crystal, space group, case, theory, remark, result
CuHgSBr, Pmma, under biaxial strain of +2% in the (100) plane, LDA, -, energy relative to the unstrained structure 2.878 meV/atom; ⟨σ∥⟩ (tension positive) 1.019 GPa
HfWCAl, R3m, -, MACE-MPA-0 (machine-learned potential), -, ΔHf -0.4 eV/atom
KBiHf2O6, Amm2, at 15 GPa, PBE, doubtful, conduction-band effective mass 0.99 m0
GeZr2O6, C2, -, MACE-MPA-0 (machine-learned potential), -, mean atomic volume 21 A^3/atom
Ta2RuCo, P4/mmm, -, PBEsol, not the ground state; without LO-TO splitting, ω_max(Γ) 167 cm^-1
GeSi2C3, C2/m, -, PBEsol, -, a-axis lattice constant 17.94 Å; b-axis length 2.730 Å; c-axis length 5.793 Å; crystallographic density Dx 4.032 g/cm3; nearest-neighbor distance averaged over all atoms 1.753 Å; angle β between the conventional lattice vectors a and c 106.9 °
Ti, P6/mmm, under biaxial strain of +2% in the (10-10) plane, PET-OMAD-S (machine-learned potential), without LO-TO splitting, ω_max(Γ) 198 cm^-1
ordered Sn0.5Ge0.5, Pmna, "ε_biax = +1% in the (001) plane, all other strains zero", PET-OMAD-S (machine-learned potential), -, energy relative to the unstrained structure 1.846 meV/atom; ⟨σ∥⟩ (tension positive) 1.020 GPa
Ga2AlAs3, P3m1, under biaxial strain of -0.75% in the (0001) plane, PBEsol, -, a-axis lattice constant 3.979 Å; c-axis length 19.69 Å; crystallographic density Dx 4.811 g/cm3; nearest-neighbor distance averaged over all atoms 2.443 Å; distance from aluminum to the closest atom in its first coordination shell 2.442 Å; longest Al–neighbour distance in the first coordination sphere 2.458 Å
InGa2Al2Sb5, R3m, -, r2SCAN, -, ΔHf -0.2 eV/atom
SrTi2SnO6, P4/mmm, at a pressure of 3 GPa, PET-OMat-S (machine-learned potential), -, mean atomic volume 12 A^3/atom
Ge8S3Se4Te, Pm, +1.5% shear strain between [001] and [010], LDA, -, conduction-band effective mass 0.23 m0
Sr2TiSnO6, I4/m, -, PBEsol, -, calculated Eg 2.8 eV
Pb2F2ClBr, P4mm, +3% uniaxial strain parallel to [100], PBEsol, -, mh* (harmonic average over directions) 1.199 m0
Ca2BiNbO6, I4/m, -, PBE, -, mh* (harmonic average over directions) 0.461 m0
Mg2CdZnO4, P3m1, under biaxial strain of +1.2% in the (11-20) plane, PBE, doubtful, average high-frequency dielectric constant 4.407; long-wavelength refractive index n∞ averaged over polarisation directions 2.099